First-principles data

Within PBEsol, Hf2TaN3 in Immm is found to have a min. optical phonon freq. at Γ (imag. as negative) of 84.30 cm⁻¹. Within EAM (force field), NiPt3 in Pmmm (with the lattice vectors of NiCu3) is found to have a min. optical phonon freq. at Γ (imag. as negative) of 66.68 cm⁻¹. Within PET-MAD-S 1.6 (machine-learned potential), SrN2 in C2/c is found to have a min. optical phonon freq. at Γ (imag. as negative) of 103.3 cm⁻¹. Pt2CuAl in Cmmm was studied in LDA, where its min. optical phonon freq. at Γ (imag. as negative) equals -30.33 cm⁻¹. Within HSE06, CaIrSn in P4/nmm (pressure: 1.5 GPa) is found to have a min. optical phonon freq. at Γ (imag. as negative) of 94.16 cm⁻¹. Within r2SCAN, CaYCuZn in F-43m is found to have a min. optical phonon freq. at Γ (imag. as negative) of 75.48 cm⁻¹, an electron-phonon coupling parameter of 0.419 and an electronic MFP λe (T = 300 K) of 5.671 nm. Within r2SCAN, La4Y2O9 in P-3m1 is found to have a min. optical phonon freq. at Γ (imag. as negative) of 52.07 cm⁻¹, a directionally averaged lattice thermal conductivity κL at 300 K of 2.448 W m⁻¹ K⁻¹, an in-plane (⊥ c) lattice thermal conductivity at 300 K of 2.484 W m⁻¹ K⁻¹, a phonon thermal conductivity along the c-axis at 300 K of 2.376 W m⁻¹ K⁻¹ and a κl,avg (300 K, no isotope scattering) of 2.448 W m⁻¹ K⁻¹. AgZn3InTe5 in P1 was studied in r2SCAN, where its min. optical phonon freq. at Γ (imag. as negative) equals 33.25 cm⁻¹. Hf2V3Pt in R-3m was studied in PBEsol, where its min. optical phonon freq. at Γ (imag. as negative) equals 112.1 cm⁻¹, its ab-plane electron-phonon resistivity at 300 K equals 37.13 micro-ohm cm, its phonon-limited resistivity along the c axis at 300 K equals 69.09 micro-ohm cm, its electron-phonon coupling parameter equals 0.382 and its electronic MFP λe (T = 300 K) equals 3.807 nm. Within PET-MAD-S 1.6+D3(BJ) (machine-learned potential), MgCdZn2O4 in P-42m is found to have a min. optical phonon freq. at Γ (imag. as negative) of 110.0 cm⁻¹, a directionally averaged lattice thermal conductivity κL at 300 K of 18.83 W m⁻¹ K⁻¹, an in-plane (⊥ c) lattice thermal conductivity at 300 K of 19.28 W m⁻¹ K⁻¹, a phonon thermal conductivity along the c-axis at 300 K of 17.91 W m⁻¹ K⁻¹ and a κl,avg (300 K, no isotope scattering) of 20.09 W m⁻¹ K⁻¹. Y2Fe2CSi2 in C2/m (pressure: 1.5 GPa) was studied in PET-OMat-S (machine-learned potential), where its min. optical phonon freq. at Γ (imag. as negative) equals 154.6 cm⁻¹. Within PBEsol, Sc2Pd2LiAu in Amm2 is found to have a min. optical phonon freq. at Γ (imag. as negative) of 17.24 cm⁻¹.